Simulation summary

Compound, Symmetry, Case, Method, Electron affinity [eV]
Sr4CaS5, I4/mmm, "(100) surface, 6.3 Å film", mBEEF, 2.3
trirutile lithium hexafluorogermanate, -, "(001) surface plane, 8.8 Å slab", HSE06, 1.3
AgLaOSe, P4/nmm, "(100) surface plane, 10.2 Å slab", r²SCAN+D4, 2.6
AsCuO₄, I4₁md, "(110) surface plane, 4.5 Å slab", v2-sregTM, 7.3
AgSnInSe3, Cmcm, "(010) surface, 13.4 Å film", r²SCAN+rVV10, 4.0
Si (silicon), C2/m, "(110) surface plane, slab thickness 10.8 Å, H-passivated", PBEsol, 3.5
SrMg3SnN4, Cm, "(010) surface, 6.9 Å film", WC, 3.3
Cd₃Hg₂S₂Te₃, R3m, "(112̄0) surface plane, 8.8 Å slab", HSE06, 4.0